monoclinic WO3 (tungstia) (space group P2_1/c, No. 14), N(i) / r²SCAN / Bader charge on N for defect charge state q = +5 0.94 e